{"formula": "Ti3CN2", "sg": "C2/m", "xc": "SevenNet-l3i5 (machine-learned potential)", "bulk modulus [GPa]": 258}
{"formula": "Sn3SiGe2N8", "sg": "Pm", "xc": "MACE-MPA-0+D3(BJ) (machine-learned potential)", "bulk modulus [GPa]": 156}
{"formula": "Cu3TaSeS3", "sg": "R3m", "xc": "PET-OMat-S (machine-learned potential)", "bulk modulus [GPa]": 37}
{"formula": "Ba3SrZr4O12", "sg": "Pm", "xc": "rigid-ion Morse (force field)", "remark": "doubtful", "bulk modulus [GPa]": 181}